NiCu, (001) film, about 8 Å thick ({311} on the underlying cubic axes), with Fe for the outermost Cu | DFT-LDA | N(E) within ~0.2 eV of E_F: 1.018 states/eV per atom | spin polarisation near the Fermi level: -55.59 % | maximum site-projected spin moment: 2.708 Bohr magnetons
(100)-oriented alpha-diplatinum silicide surface, 11.8 Å thick film | DFT (PBEsol) | N(E) within ~0.2 eV of E_F: 0.382 states/eV per atom
(001)-oriented Li4RhH4 surface [I4/m, no. 87], 8.1 Å thick film | DFT-LDA | N(E) within ~0.2 eV of E_F: 0.178 states/eV per atom
V2HfSi [Fm-3m], (110) surface, 4.3 Å film | DFT (PBEsol) (remark: doubtful) | N(E) within ~0.2 eV of E_F: 1.108 states/eV per atom
Cu2STe [P4mm, no. 99], 2D form, number of layers: 2 | DFT-LDA | N(E) within ~0.2 eV of E_F: 0.631 states/eV per atom
(010)-oriented PtCu2 surface [P2_1/m, no. 11], 5.4 Å thick film | r2SCAN meta-GGA | N(E) within ~0.2 eV of E_F: 0.418 states/eV per atom
Hf4CN3 [C2/m, no. 12] | DFT (PBE) | N(E) within ~0.2 eV of E_F: 0.270 states/eV per atom
(110)-oriented B2 TiCo surface [Pm-3m, no. 221], 8.4 Å thick film | r2SCAN meta-GGA (remark: doubtful) | N(E) within ~0.2 eV of E_F: 0.571 states/eV per atom | spin polarisation near the Fermi level: 23.63 % | maximum site-projected spin moment: 1.316 Bohr magnetons
(110)-oriented MoGeSi surface [I4mm, no. 107], 9.3 Å thick film | DFT (PBE) | N(E) within ~0.2 eV of E_F: 0.584 states/eV per atom
(100)-oriented MgCuSe2 surface [Pmn2_1, no. 31], 8.0 Å thick film | DFT (PBEsol) | N(E) within ~0.2 eV of E_F: 0.565 states/eV per atom
(101)-oriented γ-titanium monoaluminide surface, 6.9 Å thick film | DFT (PBEsol) | N(E) within ~0.2 eV of E_F: 1.274 states/eV per atom
(0001)-oriented LiAg2 surface [P-3m1, no. 164], 20.6 Å thick film | r2SCAN meta-GGA | N(E) within ~0.2 eV of E_F: 0.272 states/eV per atom